Computed values

crystal; symmetry; system; method; remark; result
CdMgZn4Te6; Cm; -; r2SCAN; -; "crystal density 5.285 g/cm³; nearest-neighbor distance averaged over all atoms 2.674 Å; cell parameter a 22.92 Å; length of lattice vector b 4.394 Å; lattice parameter c 7.262 Å; conventional unit cell angle β 90.05 degrees"
Ge2SiC; R3m; -; GFN1-xTB (tight binding); -; density of states within about 0.4 eV of the Fermi energy 0.164 states/eV per atom
Ga3Pd2Gd; P6/mmm; -; PET-OMat-S (machine-learned potential); -; "elastic constant C44 49.73 GPa; Poisson's ratio (Hill) 0.292; polycrystalline P-wave velocity 4.333 km s⁻¹; transverse sound velocity vt of the polycrystalline aggregate 2.350 km s⁻¹; θD from elastic constants 297.4 K"
Ga2AgNaS4; I-4; neutral Ga vacancy (V_Ga) (site 2 of 2), 32-atom cell, μi = μi(pure element); r2SCAN; -; E_form 5.36 eV
ordered Si0.5Ge0.125Sn0.375; P3m1; -; PBEsol; -; density of states within about 0.4 eV of the Fermi energy 0.061 states/eV per atom
MoPt3Cu2; P4/mmm; (101) surface, 10.7 Å film; vdW-DF; -; density of states within about 0.2 eV of the Fermi energy 0.674 states/eV per atom
NiB; Cmcm; -; r2SCAN; -; density of states within about 0.4 eV of the Fermi energy 0.289 states/eV per atom
SnTa2Se4; Imm2; -; HSE06; -; calculated band-gap energy 0.00 eV
Ga4Al2P3As3; Pm; neutral Al-on-As antisite (site 1 of 3), 24-atom cell; r²SCAN+D3(BJ); -; "calculated largest spacing between adjacent energy levels near the Fermi level 0.322 eV; calculated gap between the highest occupied and lowest unoccupied levels 0.000 eV"
SnGe4Si9; R3m; neutral H interstitial, 42-atom cell; HISS; -; density of states within about 0.4 eV of the Fermi energy 0.072 states/eV per atom
NiCs2Br5; I4mm; -; PET-OMat-S (machine-learned potential); -; ΔHf -1.22 eV atom⁻¹
Sn2Pd4La; I4/mcm; (101) face, film thickness 8.8 Å; HSE06; -; calculated band-gap energy 0.00 eV
BiCuSF2; Cmcm; (110) face, film thickness 11.0 Å; HSE06; -; "nearest-neighbor distance averaged over all atoms 2.202 Å; film thickness measured between the outermost atomic centers 9.992 Å; smallest interatomic separation 2.163 Å"
Co4W2Nb5Ti; I4/mmm; -; SevenNet-0 (machine-learned potential); -; "largest normal-mode wavenumber at the simulation cell's Brillouin-zone center 189.8 1/cm; alloy formation enthalpy from the P4/mmm parent compounds Ti3WCo2 and Nb3WCo2 3.549 meV atom⁻¹"
FePd2O6; P-31m; -; HSE12; -; net magnetization 0.22 μB/atom
Zn4Cd3O7; Cm; Cu replacing Zn (Cu_Zn) (site 3 of 4), 1-in-12 replacement; r2SCAN; -; "cell parameter a 5.789 Å; length of lattice vector b 3.342 Å; lattice parameter c 19.70 Å; mean dopant–neighbour distance over the 4 closest atoms 2.000 Å; relative variation of the volume per atom -0.086 %"
alpha-PbO2-type GeO2; -; Be replacing Ge (Be_Ge), 1-in-16 replacement; r2SCAN; -; "cell parameter a 4.278 Å; length of lattice vector b 5.353 Å; lattice parameter c 4.763 Å; mean dopant–neighbour distance over the 6 closest atoms 1.909 Å; relative variation of the volume per atom -0.405 %"
Rh7MoNb8; Cmmm; long dopant–dopant distance; PET-OMat-S (machine-learned potential); -; E_int of the pair (< 0 for attraction) -0.368 eV
Au2Pd3NiTa2; C222; -; r2SCAN; -; "crystal density 15.35 g/cm³; nearest-neighbor distance averaged over all atoms 2.755 Å; cell parameter a 5.565 Å; length of lattice vector b 7.909 Å; lattice parameter c 5.575 Å; average distance from Pd to its 12 nearest neighbors 2.792 Å"
Hg2MgTe3; Imm2; (100) face, film thickness 9.2 Å; HSE06; -; "nearest-neighbor distance averaged over all atoms 2.765 Å; film thickness measured between the outermost atomic centers 7.445 Å; smallest interatomic separation 2.740 Å"
ordered HfSn0.5Ge0.5O4; P2/m; neutral O vacancy (V_O) (next to 1 Ge and 2 Hf), 24-atom cell, μi = μi(pure element); r²SCAN+D3(BJ); -; E_form 5.43 eV
In4BiLa3O12; Pm; -; r2SCAN; -; volume per atom 14.0 Å³/atom
Ga5In2As6Sb; Cm; neutral interstitial H atom (H_i), supercell size: 42 atoms; PBEsol; doubtful; "net spin magnetisation per cell 0.340 μ_B; maximum local spin moment 0.016 μ_B"
BiTi5Mg3O15; P1; long dopant–dopant distance; r²SCAN+D3(BJ); doubtful: it includes the strain energy of another functional's geometry; E_int of the pair (< 0 for attraction) -0.726 eV
TaWGe; P-62m; (10-10) surface, 12.2 Å film; optB88-vdW; -; electron work function 4.75 eV
Nd2CN2O2; P-3m1; (11-20) face, film thickness 3.8 Å; PBEsol; -; surface energy per unit area 0.71 J/m^2
monoclinic BaIrO3; C2/m; Co substituting for Ir (site 2 of 4), 1 in 6; r²SCAN+rVV10; -; "density of states within about 0.4 eV of the Fermi energy 0.356 states/eV per atom; degree of spin polarisation around EF -48.09 %; net spin magnetisation per cell 4 μ_B; maximum local spin moment 0.654 μ_B"
Zn3AgRh2; P4/mmm; -; PBEsol; without LO-TO splitting; highest Γ-point phonon frequency 225 1/cm
Zn3PtBa; I4mm; (100) face, film thickness 4.4 Å; r2SCAN; doubtful: the cells may differ in a second way, such as a distortion that only some of them made, so their differences needn't come from the stated change; electron work function 2.69 eV
MoVAs4; Cm; -; r2SCAN; -; "cell parameter a 9.072 Å; length of lattice vector b 3.325 Å; lattice parameter c 7.561 Å; crystal density 7.482 g/cm³; nearest-neighbor distance averaged over all atoms 2.544 Å; conventional unit cell angle β 119.6 degrees"
ScGaN2; C2/m; (010) surface, 6.2 Å film; PBEsol; doubtful: the cells may differ in a second way, such as a distortion that only some of them made, so their differences needn't come from the stated change; calculated band-gap energy 0.72 eV
Sc4Zn3Al; R-3m; neutral Sc-on-Zn antisite (site 1 of 2), 32-atom cell, from the pure elements; r2SCAN; -; E_form 2.01 eV